Calculated properties

| compound | symmetry | method | theoretical band gap [eV] |
|---|---|---|---|
| Mo5GeB2 | I4/mcm | r2SCAN | 0.00 |